Relaxed structures from a DFT study of Sc at the Σ13 (431)[-111] symmetric tilt grain boundary in bcc Mo

They can include metastable forms and reference structures, such as a clean host or a free molecule. Learned potentials proposed many of the starting structures, and made any amorphous part.

A periodic cell (Mo159Sc), relaxed in r2SCAN with the first 24 atoms held:
160
Lattice="10.9146 0 0 -4.5478 9.2756 0 0 0 25.2111" pbc="T T T"
Mo 1.447 1.663 0.618
Mo 4.175 1.663 0.618
Mo 6.904 1.663 0.618
Mo 9.633 1.663 0.618
Mo -2.049 4.208 0.898
Mo 0.68 4.208 0.898
Mo 3.409 4.208 0.898
Mo 6.138 4.208 0.898
Mo -2.865 6.838 1.715
Mo -0.137 6.838 1.715
Mo 2.592 6.838 1.715
Mo 5.321 6.838 1.715
Mo -0.591 2.2 23.496
Mo 2.138 2.2 23.496
Mo 4.866 2.2 23.496
Mo 7.595 2.2 23.496
Mo -4.323 8.845 24.313
Mo -1.594 8.845 24.313
Mo 1.135 8.845 24.313
Mo 3.864 8.845 24.313
Mo -0.827 6.301 24.593
Mo 1.902 6.301 24.593
Mo 4.63 6.301 24.593
Mo 7.359 6.301 24.593
Mo -3.895 9.24 2.324
Mo -1.168 9.241 2.328
Mo 1.562 9.24 2.325
Mo 4.291 9.24 2.328
Mo -0.271 2.513 2.94
Mo 2.458 2.512 2.939
Mo 5.186 2.514 2.939
Mo 7.915 2.512 2.939
Mo -1.129 4.969 3.452
Mo 1.6 4.97 3.451
Mo 4.328 4.971 3.452
Mo 7.057 4.969 3.454
Mo -2.061 7.471 4.155
Mo 0.669 7.47 4.156
Mo 3.397 7.468 4.154
Mo 6.127 7.471 4.154
Mo 1.569 0.7 4.772
Mo 4.303 0.697 4.769
Mo 7.028 0.701 4.768
Mo 9.756 0.694 4.766
Mo 0.648 3.2 5.373
Mo 3.378 3.199 5.37
Mo 6.106 3.199 5.369
Mo 8.836 3.198 5.374
Mo -0.235 5.686 5.964
Mo 2.494 5.684 5.969
Mo 5.219 5.684 5.967
Mo 7.951 5.685 5.963
Mo -3.897 8.195 6.629
Mo -1.169 8.193 6.626
Mo 1.567 8.187 6.63
Mo 4.293 8.201 6.626
Mo -0.228 1.409 7.23
Mo 2.503 1.403 7.218
Mo 5.226 1.403 7.224
Mo 7.956 1.403 7.22
Mo -1.163 3.912 7.822
Mo 1.573 3.906 7.822
Mo 4.308 3.901 7.817
Mo 7.027 3.909 7.826
Mo -2.07 6.409 8.445
Mo 0.648 6.413 8.447
Mo 6.108 6.406 8.441
Mo 3.381 6.395 8.458
Mo -3.002 8.899 9.126
Mo -0.255 8.902 9.123
Mo 2.457 8.903 9.142
Mo 5.18 8.901 9.137
Mo 0.672 2.093 9.624
Mo 6.151 2.093 9.647
Mo 3.406 2.095 9.668
Mo 8.859 2.09 9.651
Mo 2.518 4.665 10.227
Mo -0.242 4.627 10.278
Mo 5.226 4.636 10.282
Mo 7.944 4.657 10.272
Mo 1.47 7.04 10.905
Mo 4.205 7.047 10.907
Mo 6.917 7.039 10.893
Mo -1.256 7.061 10.896
Mo 2.478 0.274 11.61
Mo 5.21 0.395 11.677
Mo 7.912 0.382 11.675
Mo 10.649 0.4 11.668
Mo -1.079 2.942 11.979
Sc 1.71 2.912 12.028
Mo 7.167 2.946 11.991
Mo 4.491 2.951 12.005
Mo -3.272 7.616 13.223
Mo -0.528 7.619 13.23
Mo 2.193 7.634 13.233
Mo 4.917 7.629 13.229
Mo 0.237 5.097 13.473
Mo 2.981 5.104 13.525
Mo 5.703 5.082 13.503
Mo 8.409 5.085 13.492
Mo 3.793 2.478 14.347
Mo 6.511 2.451 14.345
Mo 9.222 2.456 14.33
Mo 1.015 2.465 14.431
Mo 4.804 0.046 14.942
Mo 7.536 0.046 14.95
Mo 10.261 0.035 14.945
Mo 2.076 0.057 14.923
Mo -1.557 6.774 15.547
Mo 3.904 6.767 15.55
Mo 1.169 6.776 15.557
Mo 6.635 6.773 15.551
Mo -0.711 4.328 16.072
Mo 2.029 4.324 16.081
Mo 4.766 4.315 16.081
Mo 7.488 4.315 16.071
Mo 0.238 1.814 16.768
Mo 2.969 1.809 16.782
Mo 5.691 1.807 16.78
Mo 8.423 1.811 16.775
Mo -3.398 8.583 17.383
Mo -0.675 8.583 17.382
Mo 2.058 8.578 17.385
Mo 4.789 8.583 17.388
Mo -2.482 6.078 17.989
Mo 0.245 6.079 17.987
Mo 2.977 6.077 17.987
Mo 5.705 6.077 17.987
Mo -1.599 3.586 18.58
Mo 1.127 3.59 18.581
Mo 3.857 3.587 18.584
Mo 6.587 3.586 18.583
Mo 2.058 1.074 19.247
Mo 4.791 1.071 19.252
Mo 7.518 1.072 19.251
Mo 10.243 1.069 19.261
Mo -1.609 7.86 19.839
Mo 1.119 7.86 19.839
Mo 3.847 7.858 19.84
Mo 6.579 7.859 19.84
Mo -0.688 5.356 20.442
Mo 2.041 5.357 20.443
Mo 4.771 5.357 20.442
Mo 7.499 5.356 20.44
Mo 0.228 2.852 21.057
Mo 2.956 2.851 21.056
Mo 5.684 2.851 21.057
Mo 8.411 2.851 21.059
Mo 1.159 0.344 21.761
Mo 3.886 0.345 21.758
Mo 6.615 0.344 21.759
Mo 9.345 0.346 21.754
Mo -2.535 7.161 22.271
Mo 0.193 7.162 22.271
Mo 2.923 7.162 22.271
Mo 5.651 7.161 22.271
Mo -1.616 4.609 22.885
Mo 1.113 4.609 22.885
Mo 3.841 4.608 22.884
Mo 6.57 4.609 22.885

A slab (Mo159Sc), relaxed in r2SCAN with the first 24 atoms held:
160
Lattice="10.9146 0 0 -4.5478 9.2756 0 0 0 36.94" pbc="T T F"
Mo -0.585 2.224 16.757
Mo 2.144 2.224 16.757
Mo 4.873 2.224 16.757
Mo 7.601 2.224 16.757
Mo -4.319 8.871 17.565
Mo -1.59 8.871 17.565
Mo 1.139 8.871 17.565
Mo 3.868 8.871 17.565
Mo -0.819 6.332 17.856
Mo 1.911 6.332 17.856
Mo 4.639 6.332 17.856
Mo 7.368 6.332 17.856
Mo 1.452 1.682 19.084
Mo 4.18 1.682 19.084
Mo 6.909 1.682 19.084
Mo 9.638 1.682 19.084
Mo -2.052 4.222 19.363
Mo 0.677 4.222 19.363
Mo 3.405 4.222 19.363
Mo 6.134 4.222 19.363
Mo -2.862 6.845 20.187
Mo -0.134 6.845 20.187
Mo 2.595 6.845 20.187
Mo 5.324 6.845 20.187
Mo -3.421 7.449 6.495
Mo -0.692 7.449 6.495
Mo 2.036 7.449 6.495
Mo 4.765 7.449 6.495
Mo 0.18 5.029 7.017
Mo 2.909 5.03 7.017
Mo 5.638 5.029 7.017
Mo 8.366 5.029 7.017
Mo 1.142 2.528 7.618
Mo 3.871 2.527 7.618
Mo 6.599 2.527 7.618
Mo 9.328 2.527 7.618
Mo 2.034 0.053 8.11
Mo 4.763 0.053 8.109
Mo 7.491 0.053 8.11
Mo 10.22 0.053 8.11
Mo -1.567 6.814 8.769
Mo 1.162 6.814 8.769
Mo 3.891 6.814 8.769
Mo 6.619 6.814 8.769
Mo -0.679 4.312 9.372
Mo 2.049 4.312 9.372
Mo 4.778 4.312 9.372
Mo 7.507 4.312 9.372
Mo 0.264 1.813 9.998
Mo 2.993 1.812 9.998
Mo 5.721 1.813 9.998
Mo 8.45 1.812 9.998
Mo -3.394 8.61 10.602
Mo -0.666 8.61 10.602
Mo 2.063 8.61 10.602
Mo 4.792 8.61 10.602
Mo -2.492 6.098 11.256
Mo 0.237 6.098 11.256
Mo 2.966 6.098 11.256
Mo 5.694 6.098 11.256
Mo -1.597 3.588 11.849
Mo 1.131 3.588 11.849
Mo 3.86 3.588 11.849
Mo 6.589 3.588 11.849
Mo 2.064 1.083 12.498
Mo 4.792 1.084 12.498
Mo 7.521 1.084 12.498
Mo 10.249 1.084 12.498
Mo -1.613 7.886 13.09
Mo 1.116 7.887 13.09
Mo 3.844 7.886 13.09
Mo 6.573 7.887 13.09
Mo -0.674 5.38 13.701
Mo 2.055 5.38 13.701
Mo 4.783 5.38 13.701
Mo 7.512 5.38 13.701
Mo 0.237 2.874 14.312
Mo 2.966 2.874 14.312
Mo 5.694 2.874 14.311
Mo 8.423 2.874 14.312
Mo 1.164 0.369 15.007
Mo 3.893 0.369 15.008
Mo 6.621 0.369 15.008
Mo 9.35 0.369 15.008
Mo -2.529 7.183 15.521
Mo 0.2 7.183 15.522
Mo 2.928 7.183 15.522
Mo 5.657 7.183 15.521
Mo -1.608 4.631 16.148
Mo 1.12 4.632 16.149
Mo 3.849 4.631 16.149
Mo 6.577 4.632 16.149
Mo -3.888 9.255 20.79
Mo -1.164 9.258 20.798
Mo 1.567 9.256 20.792
Mo 4.297 9.257 20.797
Mo -0.261 2.534 21.414
Mo 2.466 2.533 21.417
Mo 5.194 2.533 21.415
Mo 7.923 2.533 21.414
Mo -1.115 4.991 21.931
Mo 1.614 4.992 21.931
Mo 4.342 4.993 21.932
Mo 7.071 4.991 21.933
Mo -2.044 7.499 22.628
Mo 0.687 7.497 22.63
Mo 3.412 7.494 22.624
Mo 6.145 7.499 22.626
Mo 1.586 0.733 23.248
Mo 4.321 0.729 23.242
Mo 7.048 0.73 23.238
Mo 9.776 0.724 23.232
Mo 3.384 3.234 23.849
Mo 6.112 3.233 23.845
Mo 0.657 3.232 23.855
Mo 8.847 3.229 23.852
Mo -0.218 5.707 24.439
Mo 2.511 5.707 24.448
Mo 5.237 5.708 24.443
Mo 7.967 5.708 24.438
Mo -3.874 8.216 25.092
Mo -1.148 8.212 25.087
Mo 1.583 8.206 25.09
Mo 4.319 8.224 25.089
Mo 2.51 1.449 25.693
Mo 5.227 1.448 25.688
Mo 7.965 1.444 25.674
Mo -0.214 1.455 25.711
Mo 4.332 3.949 26.331
Mo -1.132 3.963 26.328
Mo 1.602 3.955 26.331
Mo 7.058 3.962 26.326
Mo -2.017 6.442 26.939
Mo 0.699 6.442 26.939
Mo 3.44 6.424 26.945
Mo 6.161 6.44 26.937
Mo -2.953 8.934 27.573
Mo -0.229 8.938 27.559
Mo 2.499 8.927 27.558
Mo 5.226 8.932 27.564
Mo 6.165 2.158 28.145
Mo 0.687 2.163 28.162
Mo 3.392 2.169 28.227
Mo 8.872 2.159 28.16
Mo -0.227 4.635 28.824
Mo 2.507 4.717 28.782
Mo 5.23 4.671 28.831
Mo 7.941 4.707 28.806
Mo 1.571 7.148 29.321
Mo 7.023 7.148 29.315
Mo -1.144 7.17 29.32
Mo 4.329 7.157 29.327
Mo 2.479 0.316 29.928
Mo 5.205 0.365 29.926
Mo 7.89 0.355 29.913
Mo 10.685 0.423 29.914
Mo -1.275 2.81 30.427
Mo 4.423 2.78 30.439
Mo 7.034 2.795 30.426
Sc 1.532 2.941 30.812

A slab (Mo160Sc), relaxed in r2SCAN with the first 24 atoms held:
161
Lattice="10.9146 0 0 -4.5478 9.2756 0 0 0 36.94" pbc="T T F"
Mo -0.585 2.224 16.757
Mo 2.144 2.224 16.757
Mo 4.873 2.224 16.757
Mo 7.601 2.224 16.757
Mo -4.319 8.871 17.565
Mo -1.59 8.871 17.565
Mo 1.139 8.871 17.565
Mo 3.868 8.871 17.565
Mo -0.819 6.332 17.856
Mo 1.911 6.332 17.856
Mo 4.639 6.332 17.856
Mo 7.368 6.332 17.856
Mo 1.452 1.682 19.084
Mo 4.18 1.682 19.084
Mo 6.909 1.682 19.084
Mo 9.638 1.682 19.084
Mo -2.052 4.222 19.363
Mo 0.677 4.222 19.363
Mo 3.405 4.222 19.363
Mo 6.134 4.222 19.363
Mo -2.862 6.845 20.187
Mo -0.134 6.845 20.187
Mo 2.595 6.845 20.187
Mo 5.324 6.845 20.187
Mo -3.422 7.449 6.495
Mo -0.693 7.449 6.495
Mo 2.035 7.449 6.495
Mo 4.764 7.449 6.495
Mo 0.18 5.029 7.017
Mo 2.908 5.029 7.017
Mo 5.637 5.029 7.017
Mo 8.366 5.029 7.017
Mo 1.141 2.527 7.618
Mo 3.87 2.527 7.618
Mo 6.599 2.527 7.618
Mo 9.327 2.527 7.618
Mo 2.033 0.052 8.11
Mo 4.762 0.052 8.11
Mo 7.491 0.052 8.11
Mo 10.219 0.052 8.109
Mo -1.567 6.814 8.769
Mo 1.161 6.814 8.769
Mo 3.89 6.814 8.769
Mo 6.619 6.814 8.769
Mo -0.68 4.311 9.372
Mo 2.049 4.311 9.372
Mo 4.777 4.311 9.372
Mo 7.506 4.311 9.372
Mo 0.263 1.812 9.998
Mo 2.992 1.812 9.998
Mo 5.721 1.812 9.998
Mo 8.449 1.812 9.998
Mo -3.395 8.61 10.602
Mo -0.666 8.61 10.602
Mo 2.062 8.61 10.602
Mo 4.791 8.61 10.602
Mo -2.492 6.097 11.256
Mo 0.236 6.097 11.256
Mo 2.965 6.097 11.256
Mo 5.694 6.097 11.256
Mo -1.598 3.587 11.849
Mo 1.131 3.587 11.849
Mo 3.86 3.587 11.849
Mo 6.588 3.587 11.849
Mo 2.063 1.083 12.498
Mo 4.792 1.083 12.498
Mo 7.52 1.083 12.498
Mo 10.249 1.083 12.498
Mo -1.614 7.886 13.09
Mo 1.115 7.886 13.09
Mo 3.844 7.886 13.09
Mo 6.572 7.886 13.09
Mo -0.675 5.38 13.7
Mo 2.054 5.38 13.701
Mo 4.783 5.38 13.701
Mo 7.511 5.38 13.7
Mo 0.236 2.874 14.312
Mo 2.965 2.874 14.312
Mo 5.694 2.874 14.312
Mo 8.422 2.874 14.312
Mo 1.163 0.369 15.008
Mo 3.892 0.369 15.008
Mo 6.621 0.369 15.008
Mo 9.35 0.369 15.008
Mo -2.529 7.182 15.522
Mo 0.199 7.182 15.521
Mo 2.928 7.183 15.521
Mo 5.657 7.183 15.521
Mo -1.609 4.631 16.148
Mo 1.12 4.632 16.148
Mo 3.848 4.632 16.148
Mo 6.577 4.632 16.149
Mo -3.889 9.255 20.793
Mo -1.161 9.255 20.795
Mo 1.569 9.254 20.79
Mo 4.297 9.254 20.792
Mo -0.262 2.531 21.416
Mo 2.467 2.532 21.414
Mo 5.195 2.532 21.413
Mo 7.922 2.53 21.415
Mo -1.115 4.99 21.932
Mo 1.615 4.991 21.929
Mo 4.343 4.99 21.93
Mo 7.072 4.991 21.932
Mo -2.043 7.496 22.628
Mo 0.686 7.496 22.629
Mo 3.415 7.496 22.629
Mo 6.144 7.496 22.63
Mo 1.593 0.726 23.238
Mo 4.321 0.724 23.233
Mo 7.049 0.729 23.238
Mo 9.777 0.727 23.239
Mo 0.658 3.23 23.846
Mo 3.387 3.231 23.851
Mo 6.112 3.234 23.852
Mo 8.845 3.234 23.851
Mo -0.213 5.703 24.44
Mo 2.514 5.703 24.441
Mo 5.24 5.707 24.445
Mo 7.968 5.705 24.443
Mo -3.88 8.21 25.09
Mo -1.149 8.209 25.091
Mo 1.583 8.209 25.091
Mo 4.306 8.21 25.089
Mo -0.223 1.444 25.681
Mo 2.503 1.444 25.684
Mo 5.235 1.444 25.695
Mo 7.965 1.445 25.685
Mo -1.12 3.951 26.328
Mo 1.601 3.954 26.339
Mo 4.327 3.955 26.343
Mo 7.058 3.951 26.336
Mo -2.021 6.427 26.919
Mo 0.719 6.434 26.936
Mo 3.436 6.434 26.944
Mo 6.16 6.438 26.933
Mo -2.964 8.944 27.568
Mo -0.233 8.936 27.563
Mo 2.501 8.928 27.568
Mo 5.223 8.932 27.566
Mo 6.147 2.146 28.162
Mo 0.706 2.158 28.171
Mo 3.432 2.155 28.18
Mo 8.887 2.154 28.165
Mo 2.484 4.67 28.83
Mo 5.201 4.666 28.831
Mo 7.925 4.659 28.798
Mo -0.241 4.673 28.871
Mo 1.594 7.136 29.34
Mo 7.054 7.146 29.343
Mo -1.115 7.164 29.313
Mo 4.313 7.155 29.326
Mo 10.641 0.347 29.928
Mo 2.423 0.368 29.946
Mo 5.185 0.371 29.919
Mo 7.899 0.374 29.937
Mo 4.319 2.787 30.448
Mo -1.159 2.782 30.482
Mo 1.558 2.795 30.455
Mo 7.069 2.827 30.466
Sc -1.953 5.391 31.271

A slab (Mo159Sc), relaxed in r2SCAN with the first 24 atoms held:
160
Lattice="10.9146 0 0 -4.5478 9.2756 0 0 0 36.94" pbc="T T F"
Mo -0.585 2.224 16.757
Mo 2.144 2.224 16.757
Mo 4.873 2.224 16.757
Mo 7.601 2.224 16.757
Mo -4.319 8.871 17.565
Mo -1.59 8.871 17.565
Mo 1.139 8.871 17.565
Mo 3.868 8.871 17.565
Mo -0.819 6.332 17.856
Mo 1.911 6.332 17.856
Mo 4.639 6.332 17.856
Mo 7.368 6.332 17.856
Mo 1.452 1.682 19.084
Mo 4.18 1.682 19.084
Mo 6.909 1.682 19.084
Mo 9.638 1.682 19.084
Mo -2.052 4.222 19.363
Mo 0.677 4.222 19.363
Mo 3.405 4.222 19.363
Mo 6.134 4.222 19.363
Mo -2.862 6.845 20.187
Mo -0.134 6.845 20.187
Mo 2.595 6.845 20.187
Mo 5.324 6.845 20.187
Mo -3.422 7.448 6.495
Mo -0.693 7.448 6.495
Mo 2.035 7.448 6.495
Mo 4.764 7.448 6.495
Mo 0.18 5.028 7.017
Mo 2.908 5.028 7.018
Mo 5.637 5.029 7.017
Mo 8.366 5.028 7.017
Mo 1.141 2.526 7.618
Mo 3.87 2.526 7.618
Mo 6.598 2.526 7.618
Mo 9.327 2.527 7.618
Mo 2.033 0.052 8.11
Mo 4.762 0.052 8.11
Mo 7.491 0.052 8.11
Mo 10.219 0.052 8.11
Mo -1.567 6.813 8.769
Mo 1.161 6.813 8.769
Mo 3.89 6.813 8.769
Mo 6.619 6.813 8.769
Mo -0.68 4.311 9.372
Mo 2.048 4.311 9.372
Mo 4.777 4.311 9.372
Mo 7.506 4.311 9.372
Mo 0.263 1.812 9.998
Mo 2.992 1.812 9.998
Mo 5.721 1.812 9.998
Mo 8.449 1.812 9.998
Mo -3.395 8.609 10.602
Mo -0.666 8.609 10.602
Mo 2.062 8.609 10.602
Mo 4.791 8.609 10.602
Mo -2.492 6.097 11.256
Mo 0.236 6.097 11.256
Mo 2.965 6.097 11.256
Mo 5.694 6.097 11.256
Mo -1.598 3.587 11.849
Mo 1.131 3.587 11.849
Mo 3.86 3.587 11.849
Mo 6.588 3.587 11.849
Mo 2.063 1.083 12.498
Mo 4.792 1.083 12.498
Mo 7.52 1.083 12.498
Mo 10.249 1.083 12.498
Mo -1.614 7.886 13.09
Mo 1.115 7.886 13.09
Mo 3.844 7.886 13.09
Mo 6.572 7.886 13.09
Mo -0.674 5.379 13.701
Mo 2.054 5.379 13.701
Mo 4.783 5.379 13.701
Mo 7.512 5.38 13.701
Mo 0.236 2.874 14.312
Mo 2.965 2.873 14.312
Mo 5.694 2.874 14.312
Mo 8.423 2.873 14.312
Mo 1.164 0.369 15.008
Mo 3.893 0.369 15.008
Mo 6.621 0.369 15.008
Mo 9.35 0.369 15.007
Mo -2.529 7.183 15.521
Mo 0.2 7.183 15.521
Mo 2.928 7.182 15.521
Mo 5.657 7.183 15.522
Mo -1.61 4.632 16.149
Mo 1.12 4.631 16.149
Mo 6.577 4.63 16.148
Mo 3.849 4.632 16.15
Mo -3.889 9.256 20.79
Mo -1.162 9.254 20.794
Mo 1.567 9.255 20.79
Mo 4.295 9.255 20.792
Mo -0.262 2.53 21.416
Mo 2.465 2.531 21.416
Mo 5.194 2.532 21.417
Mo 7.923 2.531 21.418
Mo -1.115 4.99 21.929
Mo 1.614 4.99 21.93
Mo 4.341 4.99 21.927
Mo 7.072 4.991 21.928
Mo -2.048 7.5 22.636
Mo 0.687 7.495 22.63
Mo 3.412 7.499 22.628
Mo 6.141 7.494 22.623
Mo 1.592 0.725 23.246
Mo 4.32 0.727 23.239
Mo 7.05 0.727 23.237
Mo 9.784 0.724 23.242
Mo 0.656 3.231 23.849
Mo 8.839 3.233 23.846
Mo 3.382 3.23 23.853
Mo 6.106 3.235 23.851
Mo -0.217 5.705 24.435
Mo 2.516 5.7 24.441
Mo 5.244 5.713 24.437
Mo 7.968 5.708 24.439
Mo -3.874 8.219 25.111
Mo -1.144 8.211 25.091
Mo 1.575 8.214 25.091
Mo 4.313 8.21 25.087
Mo -0.225 1.446 25.687
Mo 2.504 1.44 25.688
Mo 5.23 1.44 25.685
Mo 7.962 1.447 25.676
Mo 4.322 3.944 26.343
Mo -1.125 3.953 26.33
Mo 1.594 3.955 26.332
Mo 7.05 3.954 26.327
Mo -2.019 6.433 26.93
Mo 0.716 6.443 26.924
Mo 3.437 6.436 26.934
Mo 6.158 6.427 26.938
Mo 2.502 8.933 27.546
Mo -2.962 8.921 27.56
Mo -0.257 8.937 27.6
Mo 5.218 8.945 27.573
Mo 0.734 2.137 28.208
Mo 3.426 2.152 28.183
Mo 6.16 2.155 28.164
Mo 8.888 2.185 28.155
Mo -0.261 4.696 28.801
Mo 2.466 4.683 28.816
Mo 5.198 4.676 28.82
Mo 7.92 4.67 28.814
Mo -1.134 7.067 29.302
Mo 4.303 7.145 29.31
Mo 7.047 7.147 29.309
Mo 1.598 7.168 29.331
Mo 5.298 0.364 29.915
Mo 7.912 0.393 29.922
Mo 10.545 0.385 29.918
Sc 2.471 0.295 30.303
Mo -1.168 2.837 30.44
Mo 4.286 2.814 30.423
Mo 7.056 2.816 30.442
Mo 1.54 2.974 30.436
